DFT results

According to DFT-PBEsol, Ba2Ga2Ge2PbPt2Sn (C2, monoclinic) has an E_f of -0.7 eV/atom. At the r2SCAN+rVV10 level, Mo2S3Se3Ti (Cm, monoclinic) (remark: doubtful: it includes the strain energy of another functional's geometry) shows an E_f of -1.0 eV/atom.